Calculated properties

With HSE06, we obtain for akimotoite (MgSiO3) [R-3] (-4.5% uniaxial strain along [1-100], other dimensions held) an average electron effective mass of 0.41 m_e.

Calculations on PbSbSe2I [C2/m] (at 4.5 GPa) with PBEsol yield an average electron effective mass of 0.20 m_e.

Calculations on BaSrRhH<sub>5</sub> [Imm2, orthorhombic] (+1.2% uniaxial strain along [100]) with EV93 (remark: doubtful) yield an average electron effective mass of 0.79 m_e.

With PBEsol, we obtain for NiAs-type magnesium telluride (+1% uniaxial strain along [1-100]) an average electron effective mass of 0.28 m_e.

Calculations on ScBr<sub>2</sub>I [C2/m, monoclinic] with LDA (remark: doubtful) yield an average electron effective mass of 1.34 m_e.

Calculations on Mg<sub>2</sub>CuAlS<sub>4</sub> [I-42m, tetragonal] with PBEsol yield an average electron effective mass of 0.22 m_e.

With optPBE-vdW, we obtain for BaMoSe<sub>4</sub> [I4<sub>1</sub>/a, tetragonal] an average electron effective mass of 0.91 m_e.

Calculations on MgZnO<sub>2</sub> [P3m1, trigonal] (-3% uniaxial strain along [11-20]) with r2SCAN yield an average electron effective mass of 0.28 m_e.

Calculations on Mg<sub>2</sub>Cd<sub>3</sub>ZnO<sub>6</sub> [P2/m, monoclinic] (-1.5% uniaxial strain along [010], other dimensions held) with PBEsol (remark: doubtful: the gap is so narrow that the bands may be inverted) yield an average electron effective mass of 0.18 m_e.

Calculations on C14H12N2O4 [P-1] (at 1.5 GPa) with HSE06+D3(BJ) (remark: doubtful: the cell's symmetry or starting geometry may have kept it from a lower structure) yield an average electron effective mass of 2.19 m_e.

Calculations on I<sub>2</sub>Br [C2, monoclinic] (-1% uniaxial strain along [100]) with r2SCAN+D3(BJ) yield an average electron effective mass of 0.82 m_e.

With HLE17, we obtain for rhombohedral bismuth telluride (+2.4% uniaxial strain along [0001]) an average electron effective mass of 0.15 m_e. In experiments on unstrained Bi2Te3 (tetradymite, R-3m), the electron mass is 0.58 m_e (density-of-states).

With HSE06, we obtain for BaAl<sub>2</sub>TiO<sub>6</sub> [R32, rhombohedral] an average electron effective mass of 0.92 m_e.

With PBEsol, we obtain for Cs<sub>4</sub>RbAuO<sub>2</sub>Se [P4/mmm, tetragonal] (remark: doubtful) an average electron effective mass of 0.54 m_e.

With LMBJ, we obtain for potassium tantalate [Pm-3m, cubic] (+2% biaxial strain in the (110) plane, other dimensions held) an average electron effective mass of 0.56 m_e. Measurements on unstrained KTaO3 (perovskite, Pm-3m) find an electron mass of 0.8 m_e (density-of-states, Seebeck coefficient).

With r2SCAN, we obtain for SrLaGaO4 [I4mm] an average electron effective mass of 0.69 m_e.